crystal & case & method & remark & gallium-69 contact hyperfine constant [MHz] & b(⁶⁹Ga) (axial hf term, A∥ = a + 2b) [MHz] \\
\hline
wurtzite gallium nitride & Vac$_{Ga}$–As$_{N}$ center, charge -2, spin 1/2, about Cs symmetry, nucleus: Ga with 4 N at 1.94 to 1.95 Å, 5.41 Å from the atom with the most spin, mean of 2 alike & HSE06 & the isotropic part lacks core polarization & 13.1 & 1.42 \\
beta-gallium oxide & Vac$_{Ga}$–N$_{O}$ center, charge -1, spin 1/2, on the Ga site with 4 O at a mean 1.84 Å and the O site with 3 Ga at a mean 1.87 Å, about C1 symmetry, nucleus: Ga with 6 O at 1.93 to 2.05 Å, 2.9 Å from the atom with the most spin & PBEsol on HSE06 geometries & this charge is never the stable one; the isotropic part lacks core polarization & 22.1 & 2.66 \\